First-principles data

Within r2SCAN meta-GGA, P_Si at the CoSi$_{2}$(111)/Ru(0001) coincidence interface (Si-terminated CoSi$_{2}$) (energetically preferred site, coverage of one solute per 0.86 nm², surface cells matched 7:13, misorientation 5.2°, Ru in-plane strains 2% and 2%) (remark: an idealized interface, with no sites tried inside the Ru) is found to have a solute-to-nearest-Co distance for the P solute of 2.26 Å, a solute-to-nearest-Ru distance for the P solute of 2.35 Å, a solute-to-nearest-Si distance for the P solute of 2.89 Å, a Q$_{Bader}$(P solute) of -0.26 e and a Voronoi volume V$_{V}$ of solute P of 12.7 Å³.